Relaxed structures from a DFT study of an O vacancy near the interface of orthorhombic HfO2(100) on amorphous Al2O3

They can include metastable forms and reference structures, such as a clean host or a free molecule. Learned potentials proposed many of the starting structures, and made any amorphous part.

A periodic cell (Al108Hf100O361, charge -2), relaxed in HSE06:
569
Lattice="11.312 11.2991 0 -11.2096 11.2991 0 0 0 24.4026" pbc="T T T"
O -4.125 15.246 0.039
O 1.377 3.409 0.144
O -7.655 8.146 0.107
O 3.601 8.155 0.116
O 7.512 8.632 0.125
O -3.774 8.67 0.103
O -6.769 10.717 0.083
O 4.491 10.739 0.09
O -5.047 12.88 0.077
O 6.229 12.909 0.095
O 7.141 15.274 0.064
O -2.664 6.103 0.164
O 1.433 14.698 0.172
O -6.544 15.767 0.213
O 4.723 15.781 0.23
O -2.623 17.378 0.209
O -1.214 10.043 0.37
O 10.042 10.048 0.378
O -0.163 6.469 0.516
O -9.449 10.969 0.531
O 1.815 10.963 0.518
O -2.286 13.467 0.482
O 8.975 13.49 0.473
O -0.126 17.767 0.526
Hf -4.879 11.071 0.961
Hf 6.393 11.095 0.953
Hf 4.12 6.362 1.054
Hf -9.315 12.983 1.131
Hf 1.95 12.959 1.132
Hf 4.175 17.671 1.06
Hf -2.418 4.252 1.15
Hf -0.196 8.322 1.228
Hf -2.417 15.528 1.185
Hf -0.17 19.628 1.233
Hf 1.099 5.074 1.422
Hf -5.694 14.322 1.448
Hf 1.102 16.369 1.425
Hf -3.738 7.201 1.501
Hf -8.027 9.695 1.46
Hf 3.247 9.707 1.467
Hf -1.374 11.917 1.545
Hf 5.578 14.352 1.468
Hf -3.727 18.45 1.548
Hf 9.885 11.926 1.556
O -7.456 13.03 1.818
O 3.816 13.123 1.82
O -3.119 10.9 1.968
O 8.143 10.918 1.959
O -0.641 4.041 2.071
O 1.545 8.581 2.084
O -0.622 15.335 2.081
O 1.587 19.837 2.056
O -5.358 6.155 2.221
O 5.847 6.071 2.259
O -1.843 7.919 2.395
O -1.793 19.192 2.426
O 0.436 1.156 2.489
O 2.777 5.732 2.482
O -6.187 10.175 2.459
O 5.083 10.239 2.457
O 0.477 12.446 2.477
O -3.949 14.679 2.53
O 2.841 16.927 2.517
O 7.352 14.726 2.557
O 1.684 3.417 2.737
O -7.411 7.96 2.717
O 3.88 8.02 2.726
O -5.177 12.476 2.659
O 6.104 12.538 2.684
O -2.92 5.664 2.775
O -0.721 10.241 2.84
O 1.67 14.688 2.774
O -2.929 16.928 2.824
O -0.658 21.548 2.838
O 0.393 6.384 3.111
O -4.18 8.509 3.114
O 7.082 8.557 3.074
O -8.596 10.83 3.146
O 2.658 10.915 3.128
O 0.431 17.654 3.127
O -1.835 13.067 3.2
O 9.426 13.068 3.204
O -6.405 15.088 3.211
O 4.927 15.236 3.233
Hf -0.097 2.88 3.748
Hf -2.483 9.612 3.691
Hf 8.792 9.627 3.692
Hf -6.906 11.944 3.705
Hf 4.39 11.972 3.707
Hf 2.143 7.377 3.761
Hf -0.107 14.18 3.773
Hf 2.148 18.703 3.774
Hf -4.678 5.119 3.851
Hf -3.68 13.11 4.042
Hf -4.823 16.37 3.98
Hf -1.397 6.316 4.078
Hf -5.959 8.618 4.09
Hf 5.334 8.711 4.077
Hf 0.815 10.839 4.093
Hf -10.427 10.894 4.117
Hf 7.6 13.148 4.077
Hf 3.107 15.378 4.11
Hf -1.403 17.607 4.07
Hf 3.09 3.915 4.296
O -1.336 4.291 4.636
O 0.952 8.806 4.643
O -3.573 11.047 4.631
O 7.692 11.08 4.61
O 3.215 13.321 4.633
O 0.989 20.12 4.638
O -5.836 6.577 4.701
O 5.542 6.779 4.711
O -1.235 15.601 4.677
O 0.092 1.285 5.148
O -2.07 8.067 5.068
O -6.594 10.354 5.114
O 4.669 10.417 5.122
O 0.212 12.579 5.109
O -4.221 14.751 5.134
O 2.45 17.117 5.118
O -2.047 19.364 5.068
O 2.456 5.783 5.156
O 6.959 14.847 5.178
O 1.18 3.551 5.311
O 3.536 8.136 5.345
O -5.488 12.575 5.28
O 5.836 12.623 5.344
O -3.201 5.812 5.362
O -7.724 8.089 5.359
O -0.927 10.317 5.406
O 10.307 10.324 5.402
O 1.351 14.838 5.39
O -3.184 17.078 5.401
O -6.423 15.893 5.571
O -0.169 6.528 5.811
O -4.678 8.822 5.812
O 6.618 8.901 5.819
O -9.2 11.028 5.845
O 2.067 11.056 5.839
O -2.391 13.28 5.816
O 8.825 13.317 5.844
O 4.356 15.585 5.848
O -0.154 17.848 5.817
Hf -9.205 13.129 6.303
Hf -2.535 4.065 6.386
Hf 4.244 6.432 6.357
Hf -0.285 8.576 6.366
Hf -4.796 10.872 6.366
Hf 6.504 10.898 6.378
Hf 1.986 13.087 6.387
Hf -2.554 15.323 6.396
Hf 4.246 17.64 6.391
Hf -0.249 19.894 6.359
Hf -6.061 14.113 6.593
Hf 1.025 5.104 6.714
Hf -3.531 7.39 6.699
Hf -8.022 9.662 6.736
Hf 3.254 9.689 6.735
Hf -1.276 11.888 6.709
Hf 10.03 11.924 6.711
Hf 5.523 14.174 6.733
Hf 0.978 16.419 6.714
Hf -3.487 18.704 6.689
O -5.217 6.226 7.25
O -0.724 3.973 7.298
O 6.042 6.335 7.307
O 1.531 8.558 7.291
O -2.988 10.744 7.292
O 8.294 10.802 7.313
O -7.48 12.742 7.291
O 3.813 13.004 7.293
O -0.698 15.252 7.301
O 1.572 19.805 7.272
O 2.797 5.67 7.7
O -1.757 7.916 7.735
O 0.509 12.405 7.722
O 2.763 16.931 7.697
O -1.714 19.234 7.74
O 0.491 1.126 7.754
O -6.196 10.12 7.797
O 5.051 10.195 7.78
O -3.955 14.703 7.79
O 7.294 14.71 7.752
O 1.607 3.405 8.021
O -2.84 5.645 7.962
O -7.375 7.892 7.974
O 3.889 7.968 7.979
O -0.647 10.144 8.004
O -5.107 12.426 7.969
O 6.176 12.461 8.013
O 1.646 14.661 8.028
O -2.81 16.962 7.969
O -0.576 21.46 7.986
O 0.414 6.266 8.435
O -6.366 15.228 8.378
O -4.095 8.442 8.466
O 7.172 8.512 8.461
O -8.556 10.643 8.549
O 2.693 10.771 8.499
O -1.842 13.022 8.48
O 9.434 13.061 8.479
O 4.941 15.263 8.487
O 0.428 17.545 8.459
Hf -4.619 16.399 8.943
Hf -0.175 2.842 9.005
Hf -4.653 5.131 8.983
Hf 2.131 7.366 8.975
Hf -2.443 9.665 9.04
Hf 8.839 9.682 9.031
Hf -6.828 11.823 9.029
Hf 4.432 11.877 9.023
Hf -0.167 14.14 9.011
Hf 2.157 18.654 8.974
Hf 3.086 4.008 9.334
Hf -1.4 6.355 9.316
Hf -10.429 10.784 9.276
Hf 0.822 10.768 9.277
Hf -3.681 13.156 9.345
Hf 3.129 15.295 9.336
Hf -1.386 17.659 9.324
Hf -5.894 8.524 9.376
Hf 5.385 8.527 9.38
Hf 7.635 13.138 9.398
O -5.914 6.487 9.822
O 5.331 6.481 9.819
O 0.947 8.767 9.91
O -3.581 11.11 9.935
O -8.027 13.242 9.885
O 3.237 13.257 9.921
O 0.975 20.055 9.904
O -1.22 4.339 9.985
O 7.693 11.113 9.961
O -1.201 15.629 9.979
O 2.42 5.728 10.225
O 2.483 17.017 10.224
O 0.181 1.196 10.312
O 0.236 12.488 10.289
O 7.033 14.873 10.338
O -1.987 8.082 10.386
O -4.299 14.864 10.369
O -1.957 19.387 10.394
O -3.226 5.853 10.512
O -6.526 10.274 10.508
O 4.731 10.3 10.484
O -3.201 17.141 10.511
O -7.755 8.026 10.634
O 3.514 8.034 10.64
O -0.992 10.383 10.593
O 10.275 10.384 10.589
O 1.313 3.463 10.682
O -5.497 12.614 10.659
O 5.767 12.632 10.681
O 1.345 14.764 10.689
O -4.514 8.848 11
O 6.72 8.844 11.018
O -2.382 13.326 11.141
O -0.188 6.59 11.168
O -9.157 10.887 11.187
O 2.1 10.888 11.18
O 8.894 13.322 11.156
O -6.891 15.525 11.184
O 4.379 15.525 11.217
O -0.156 17.882 11.177
Hf -9.32 12.865 11.481
Hf 1.922 12.864 11.486
Hf -2.658 4.139 11.616
Hf 4.086 6.259 11.594
Hf -0.246 8.712 11.614
Hf -2.626 15.431 11.614
Hf 4.133 17.556 11.598
Hf -0.199 20.006 11.611
Hf -4.753 10.812 11.656
Hf 6.5 10.814 11.668
Hf 0.806 5.036 11.859
Hf -3.415 7.378 11.928
Hf 0.843 16.331 11.871
Hf -3.371 18.672 11.933
Hf -7.877 9.508 12.085
Hf 3.383 9.516 12.085
Hf -1.239 11.918 12.117
Hf 10.046 11.916 12.126
Hf -5.859 14.039 12.133
Hf 5.372 14.03 12.176
O -5.379 6.787 12.329
O 5.879 6.773 12.339
O -0.845 4.095 12.63
O -0.813 15.39 12.632
O 2.358 5.903 12.71
O -2.862 10.63 12.656
O 8.4 10.638 12.663
O -7.787 13.275 12.704
O 3.448 13.262 12.728
O 2.404 17.198 12.71
O 1.491 8.505 12.763
O 1.538 19.797 12.763
O 0.419 1.628 12.904
O 0.448 12.927 12.896
O -4.121 14.691 12.949
O 7.138 14.682 12.937
O -2.952 5.678 13.068
O -1.615 8.053 13.089
O -0.206 10.31 13.076
O -2.902 16.979 13.073
O -1.568 19.355 13.095
O -0.151 21.606 13.076
O -6.06 9.773 13.177
O 5.193 9.785 13.172
O -5.104 12.228 13.153
O 6.148 12.223 13.169
O -7.458 7.684 13.398
O 3.805 7.692 13.402
O -3.89 8.207 13.813
O 7.363 8.218 13.806
O -1.852 1.945 13.882
Al -0.319 2.957 13.914
O 1.377 3.857 13.883
Al -5.65 7.763 13.866
Al 5.61 7.759 13.871
O -8.404 10.403 13.872
O 2.853 10.41 13.874
O -1.813 13.238 13.886
Al -0.284 14.253 13.917
O 1.411 15.157 13.875
Al 2.103 7.144 14.013
Al -2.61 9.473 14.031
Al 8.648 9.476 14.033
Al 2.151 18.435 14.015
Al -8.309 14.179 14.14
O -6.8 15.088 14.1
O 4.451 15.066 14.121
Al 1.184 9.885 14.156
Al 2.927 14.176 14.156
Al 1.238 21.177 14.154
Al -3.313 14.009 14.332
Al 7.952 14.006 14.323
O 0.317 6.345 14.434
O 0.363 17.639 14.438
Al -3.6 5.712 14.705
Al -1.123 7.323 14.696
Al -3.543 17.005 14.714
Al -1.072 18.626 14.7
O -5.349 6.049 14.78
O 5.921 6.057 14.792
Al -4.839 11.627 14.777
Al 6.424 11.624 14.79
Al -7.057 9.911 14.968
Al 4.199 9.916 14.972
Al 4.466 5.145 15.175
O -3.506 10.512 15.215
O 7.755 10.51 15.227
Al 4.51 16.438 15.18
O 2.755 5.8 15.337
O 1.575 8.4 15.263
O 2.799 17.09 15.335
O 1.625 19.693 15.263
O -3.189 4.116 15.385
Al 0.975 4.942 15.369
O -1.263 9.014 15.362
O -3.132 15.411 15.403
Al 1.019 16.235 15.376
O -1.211 20.318 15.368
O -6.017 8.482 15.467
O 5.247 8.49 15.467
O -4.245 13.101 15.461
O 7.029 13.097 15.459
O -8.848 13.384 15.513
O 2.362 13.412 15.535
O -0.483 3.845 15.56
O -10.49 10.94 15.6
O 0.765 10.944 15.603
O -0.436 15.133 15.569
O -2.366 6.566 15.705
O -2.318 17.874 15.707
O -6.207 11.281 15.769
O 5.049 11.288 15.775
O -8.033 9.911 16.492
O 3.226 9.914 16.498
Al -9.544 12.193 16.472
Al 1.682 12.207 16.492
Al -1.917 3.972 16.625
Al -0.29 9.923 16.55
Al -1.861 15.248 16.649
Al -0.232 21.223 16.553
O 4.429 4.868 16.93
Al 2.204 8.616 16.917
Al -3.088 10.259 16.908
Al 8.18 10.264 16.92
O 4.474 16.165 16.935
Al 2.258 19.911 16.917
Al -5.173 8.107 16.971
Al 6.094 8.113 16.971
O -2.211 2.316 17.249
O 1.158 5.217 17.194
Al -3.916 13.278 17.152
Al 7.353 13.279 17.15
O 1.205 16.517 17.201
O -3.439 8.589 17.287
O 7.828 8.594 17.297
O -2.17 13.599 17.284
Al 2.91 5.649 17.442
O -4.639 6.429 17.414
O -1.494 10.842 17.408
O 9.779 10.856 17.416
O -4.58 17.732 17.419
Al -6.923 10.962 17.456
Al 4.327 10.972 17.46
Al 2.958 16.946 17.454
Al -2.735 6.852 17.631
Al -2.678 18.152 17.628
O 0.475 1.381 17.715
O 3.085 7.366 17.744
O -3.957 11.585 17.711
O 7.324 11.593 17.73
O 0.495 12.665 17.746
O 3.141 18.663 17.744
O 0.718 9.145 17.783
O -8.418 11.945 17.827
O 2.83 11.957 17.828
O 0.775 20.447 17.786
O -5.933 9.386 17.9
O 5.33 9.39 17.898
O -4.791 14.506 17.882
O 6.472 14.506 17.865
Al -5.296 16.14 17.898
Al 5.963 16.135 17.895
O -2.293 5.059 17.962
O -2.225 16.362 17.968
O -0.976 7.14 18.229
Al -1.168 12.455 18.246
Al 10.127 12.491 18.178
O -0.926 18.453 18.229
Al 0.209 5.838 18.565
Al 0.252 17.146 18.565
O -6.175 11.584 18.992
O 5.084 11.59 18.988
Al -9.573 12.385 19.137
Al 1.685 12.401 19.148
O 3.093 5.336 19.267
Al 0.039 8.32 19.277
O 3.15 16.64 19.279
Al 0.094 19.625 19.285
Al -4.34 11.413 19.427
Al 6.918 11.406 19.445
O 1.206 6.985 19.462
O 1.261 18.289 19.456
Al -6.274 9.212 19.59
Al 4.978 9.207 19.583
O -1.115 2.101 19.741
O 1.662 2.841 19.707
O -3.308 6.786 19.706
Al 3.044 7.229 19.732
O 1.719 14.156 19.721
O -5.387 16.229 19.663
O 5.884 16.224 19.66
O -3.259 18.083 19.724
Al 3.098 18.531 19.738
O -0.453 4.727 19.758
O -6.285 7.47 19.845
O 4.97 7.467 19.846
O -8.051 9.184 19.821
O 3.203 9.184 19.809
O -1.048 13.441 19.768
O -0.399 16.054 19.781
Al -2.258 5.131 19.942
O -10.74 11.144 19.944
O -2.431 11.503 19.927
O 0.529 11.156 19.955
O 8.774 11.468 20.015
Al -2.207 16.442 19.959
O -1.477 8.88 20.116
O -1.422 20.172 20.134
Al 3.036 3.875 20.209
Al 3.092 15.185 20.231
O -3.175 3.691 20.297
Al -4.979 6.446 20.327
Al 6.274 6.445 20.343
O -4.847 9.992 20.337
O 6.391 9.982 20.343
O -4.42 12.922 20.342
O 6.816 12.928 20.344
O -6.783 14.124 20.3
O 4.481 14.134 20.326
O -3.132 15.005 20.297
Al 0.076 3.19 20.385
Al -6.794 12.374 20.426
Al 4.482 12.381 20.431
Al 0.139 14.52 20.408
O -8.474 11.857 20.488
O 2.798 11.863 20.489
Al -4.967 14.67 20.46
Al 6.298 14.676 20.479
Al -1.04 10.556 20.642
Al -2.64 13.292 20.615
Al 8.607 13.265 20.618
Al -9.217 10.213 20.732
Al 2.05 10.219 20.727
Al 10.206 10.559 20.654
O 0.813 8.925 20.953
O 0.871 20.213 20.963
Al -2.388 7.676 21.134
Al -2.342 18.975 21.151
O -1.98 5.975 21.556
O -1.943 17.273 21.584
O 3.019 7.164 21.776
O 3.072 18.458 21.785
O 2.501 4.285 21.897
O -6.235 11.605 21.944
O 2.556 15.594 21.922
O -3.552 8.691 22.022
O 7.703 8.695 22.034
O 5.033 11.6 21.95
O 0.212 2.75 22.092
O -4.874 6.243 22.063
Al -4.959 10.272 22.092
Al 6.303 10.254 22.1
O 0.266 14.071 22.112
O -4.841 17.542 22.082
O -5.013 14.802 22.267
O 6.266 14.817 22.285
O 0.465 6.337 22.42
Al 0.277 8.092 22.393
O -8.498 10.079 22.405
O 2.768 10.075 22.399
O 10.267 10.547 22.401
O -1.008 10.553 22.39
O -2.504 13.362 22.38
O 8.757 13.36 22.382
O 0.51 17.638 22.437
Al 0.318 19.393 22.405
O -5.991 8.87 22.521
Al 2.123 5.888 22.616
O 5.274 8.86 22.551
Al 2.169 17.196 22.64
Al -7.688 8.534 22.79
Al 3.573 8.529 22.796
Al 1.784 2.982 22.891
O -1.434 7.975 22.87
Al 1.836 14.288 22.911
O -1.391 19.27 22.894
Al -4.703 7.764 23.097
Al 6.568 7.758 23.13
Al -7.578 11.449 23.107
Al 3.683 11.449 23.101
Al -1.237 5.995 23.289
Al -1.201 17.284 23.318
Al -1.114 2.475 23.402
Al 8.8 9.545 23.418
Al -2.455 9.561 23.39
O -3.857 10.847 23.374
O 7.392 10.831 23.401
O -8.482 12.912 23.388
O 2.777 12.911 23.391
Al -3.947 13.777 23.38
Al -1.071 13.779 23.414
Al 7.338 13.801 23.405
Al -5.192 16.258 23.397
Al 6.077 16.276 23.4
O -1.265 4.221 23.765
O 0.815 8.914 23.817
Al 0.258 10.655 23.797
O -1.218 15.516 23.795
O 0.863 20.213 23.827
Al 0.311 21.954 23.808
O -0.158 1.115 24.225
O -0.104 12.409 24.215
O 2.43 5.813 24.329
O -5.374 6.673 24.315
O 5.91 6.662 24.352
O 2.465 17.12 24.362
